DFT results

Within r2SCAN, an O atom (bonded to 3 In and 1 Zn; 3.03 Å from the defect) at an O vacancy (charge +2; the missing O was bonded to 1 In, 1 Ga and 2 Zn; nearest metals Zn at 2.2 Å, Zn at 2.4 Å, In at 2.4 Å, Ga at 3.0 Å and In at 3.6 Å) in InGaZnO4 (amorphous) (remark: not checked against measurements; a learned potential made the glass; includes a lasting rearrangement of the glass; without the cell's charged background, about 0.2 eV higher per unit of positive charge; with the core hole its sign may differ) is found to have an O 1s binding energy shift in the initial-state approximation, relative to the O mean in the pristine film of -0.37 eV and an initial-state chemical shift of the O 1s XPS binding energy from the same atom's defect-free value of 0.03 eV.